Computed values

At the r²SCAN level, vacancy-assisted potassium migration in cubic aluminium (Fm-3m, #225) (substitutional on the Al site, paired with V_Al) shows a K magnetic moment at the saddle point of 0 Bohr magnetons, a transition-state relaxation volume of 22.1 Å3 and a closest K-Al contact in the saddle-point configuration of 2.91 Å.